Crystal; System; Functional; Remark; Contact hyperfine coupling to the Zn-67 nucleus [MHz]; ⁶⁷Zn hyperfine principal value (smallest in magnitude) [MHz]; ⁶⁷Zn hyperfine coupling A_yy (intermediate-magnitude principal value) [MHz]; ⁶⁷Zn hyperfine principal value (largest in magnitude) [MHz]
a-InGaZnO4; "Zn atom (neighbours O at 1.86, 1.88 and 1.98 Å; nearest metal Zn at 2.89 Å; 2.18 Å from the defect) at an O vacancy (charge +1; the missing O was bonded to 2 In, 1 Ga and 1 Zn; nearest metals Zn at 2.2 Å, In at 2.2 Å, In at 2.4 Å, Ga at 2.8 Å and Zn at 3.2 Å)"; HSE06 on r2SCAN geometries; "not checked against measurements; a learned potential made the glass; it may ionize in a larger cell; the isotropic part lacks core polarization; this form is never the stable one in HSE06"; 37.2; 33.1; 35.5; 43.0